Within DFT (PBEsol), Co8Cu2NbTa [P-4m2] ((1,1) superlattice) is found to have an enthalpy of formation of -0.09 eV atom⁻¹.
ordered PdAl0.5Ga0.5 [P4/mmm] ((1,1) superlattice) was studied in DFT (PBEsol), where its enthalpy of formation equals -0.75 eV atom⁻¹.
S2Se2SnZr [P-4] ((2,2) superlattice) was studied in PET-OMat-S (machine-learned potential), where its enthalpy of formation equals -0.71 eV atom⁻¹.
Within DFT (PBEsol), Zr8Rh2FeNi [P422] (1 + 1 superlattice) is found to have an enthalpy of formation of -0.41 eV atom⁻¹.
Within PET-OMat-S (machine-learned potential), Pd4Al3Ga3 [P2/c] (2 + 2 superlattice) is found to have an enthalpy of formation of -0.65 eV atom⁻¹.
Fe3Pt [Pmmn] was studied in PET-OMat-S (machine-learned potential), where its enthalpy of formation equals -0.05 eV atom⁻¹.
TaNbPd6 [Pmm2] (1 + 1 superlattice) was studied in HSE06 hybrid DFT (remark: doubtful: it includes the strain energy of another functional's geometry), where its enthalpy of formation equals -0.57 eV atom⁻¹.
Ag4SbBi [F-43m] was studied in r2SCAN+D3(BJ)-ATM, where its enthalpy of formation equals 0.14 eV atom⁻¹.